Simulation summary

formula & space group & method & total magnetic moment per atom [μB per atom] \\
\hline
Ba2In13BiTe2 & Cmcm & r2SCAN+rVV10 & 0.00 \\
BrCu & P4/nmm, tetragonal & r2SCAN meta-GGA & 0.00 \\
CaFO$_{3}$P & P-3m1, trigonal & r2SCAN meta-GGA & 0.00 \\
LiAlSi2N4 & Cmc21 & r2SCAN meta-GGA & 0.00 \\
Na2Nb2O5F2 & I41md & r2SCAN meta-GGA & 0.00 \\
BrCSc & C2/m, monoclinic & r2SCAN+rVV10 & 0.00 \\
CaPt₂ZnH & P4/mmm & r2SCAN meta-GGA & 0.00 \\
H$_{2}$MoTa$_{2}$ & C2/m, monoclinic & r2SCAN meta-GGA & 0.00 \\
Nb2N3 & C2/c & r2SCAN meta-GGA & 0.00 \\
romarchite (OSn) & - & HSE06 hybrid DFT & 0.00 \\
I$_{6}$Li$_{2}$Te & R-3, rhombohedral & r2SCAN+rVV10 & 0.00 \\
AgI & Cm, monoclinic & r2SCAN meta-GGA & 0.00 \\